{"formula": "Zn₂Cd₃S₃Te₂", "sg": "R3m", "xc": "GGA-PBEsol", "enthalpy of formation [eV/atom]": -0.51}
{"formula": "Zn₆SSe₄Te", "sg": "P3m1", "xc": "LDA", "hole effective mass mh* harmonically averaged over directions [m0]": 0.273}
{"formula": "intermetallic Rh₄Pt₆NiRu", "sg": "P1̄", "xc": "PET-OMat-S (machine-learned potential)", "remark": "without LO-TO splitting", "maximum zone-center phonon frequency (no LO-TO splitting) [cm⁻¹]": 217}
{"formula": "Bi₂O₃ (bismuth oxide)", "sg": "P31c", "case": "-1.2% biaxial strain in the (0001) plane", "xc": "GGA-PBEsol", "εzz (z normal to the (0001) plane) [%]": 0.295}
{"formula": "Ge2S3H2", "sg": "R-3", "case": "at 1.5 GPa", "xc": "HSE06+D3", "theoretical Eg [eV]": 3.39}
{"formula": "CuMn2Se4", "sg": "C2/m", "xc": "PBEsol+SOC", "maximum absolute local orbital moment [Bohr magnetons]": 0.027}
{"formula": "Al₄NP₂As", "sg": "P3m1", "xc": "GGA-PBEsol", "enthalpy of formation [eV/atom]": -0.51}
{"formula": "PbZnTe2", "sg": "R3m", "case": "+2% biaxial strain in the (0001) plane, other dimensions held", "xc": "LDA", "wavenumber of the lowest-lying optical phonon at the Brillouin zone centre (negative if imaginary) [cm⁻¹]": 24.18}
{"formula": "Mn₂RuGaN (manganese ruthenium gallium nitride)", "sg": "P4/mmm", "xc": "TPSS", "D(E) averaged from about 0.2 eV below to about 0.2 eV above EF [states/eV per atom]": 0.844, "DOS spin polarization near EF [%]": -31.42, "maximum atom-resolved spin moment [Bohr magnetons]": 2.614}
{"formula": "intermetallic Hf₃Sn₂", "sg": "P4/mbm", "xc": "optB88-vdW", "C33 [GPa]": 148.3, "C44 [GPa]": 70.76, "Poisson's ratio from the Hill-averaged bulk and shear moduli": 0.280, "isotropic aggregate VP [km/s]": 4.011, "shear sound speed (polycrystalline) [km/s]": 2.219, "elastic Debye temperature θD [K]": 260.0}
{"formula": "Na₂TlInCl₄ (sodium thallium indium chloride)", "sg": "Imma", "case": "on the lattice of Na2TlInBr4", "xc": "LDA", "electron effective mass [m0]": 0.66}
{"formula": "Sn", "sg": "Cmcm", "xc": "TM", "D(E) averaged from about 0.4 eV below to about 0.4 eV above EF [states/eV per atom]": 0.497}
{"formula": "GeSeTe", "sg": "P3m1", "xc": "optB88-vdW", "bulk modulus B [GPa]": 52}
{"formula": "La₂Pd₄In₃Si (lanthanum palladium indium silicide)", "sg": "P4̄m2", "xc": "MS-PBEl", "V/N [Å^3/atom]": 21.8}
{"formula": "Na3TeF", "sg": "Pm-3m", "case": "+1% biaxial strain in the (001) plane", "xc": "HSE06", "theoretical minimum direct band gap [eV]": 3.265, "hole effective mass mh* harmonically averaged over directions [m0]": 0.760, "strain energy per atom [meV/atom]": 0.809, "average in-plane stress (σxx + σyy)/2 (tensile > 0) [GPa]": 0.648}
{"formula": "NbFeSb (niobium iron antimonide)", "sg": "P6₃mc", "xc": "HSE06", "remark": "doubtful: it includes the strain energy of another functional's geometry", "enthalpy of formation [eV/atom]": 0.22}
{"formula": "NiCo₂HfO₆ (nickel cobalt hafnium oxide)", "sg": "R3", "case": "+2.4% biaxial strain in the (0001) plane", "xc": "HSE06", "hole effective mass mh* harmonically averaged over directions [m0]": 6.740, "maximum atom-resolved spin moment [Bohr magnetons]": 1.726}
{"formula": "intermetallic YNi₂Pb", "sg": "P6₃/mmc", "xc": "HSE06", "remark": "doubtful: it includes the strain energy of another functional's geometry", "enthalpy of formation [eV/atom]": -0.40}
{"formula": "YAgSn2S4", "sg": "P2/m", "xc": "GGA-PBEsol", "V/N [Å^3/atom]": 22.2}
{"formula": "AuTaH6", "sg": "R-3m", "xc": "SevenNet-0 (machine-learned potential)", "remark": "doubtful: it relaxed to a cell whose proportions differ from the given one's by over 8%; without LO-TO splitting", "maximum zone-center phonon frequency (no LO-TO splitting) [cm⁻¹]": 1804}
{"formula": "Ag₂HgSnS₂Se₂", "sg": "C2", "xc": "B3PW91", "remark": "doubtful", "median photon energy hν for optical transitions [eV]": 5.031}
{"formula": "YHfFe2CGe2", "sg": "Cm", "xc": "mBEEF", "D(E) averaged from about 0.2 eV below to about 0.2 eV above EF [states/eV per atom]": 0.442}
{"formula": "C16H6S6", "sg": "C2/c", "xc": "r2SCAN+D3(BJ)", "shortest bond length from S to its first coordination sphere [Å]": 1.721, "longest center-to-vertex distance in the S coordination polyhedron [Å]": 1.749}
{"formula": "CsKNa2Mg4P4", "sg": "I4mm", "xc": "r²SCAN", "V/N [Å^3/atom]": 25.6}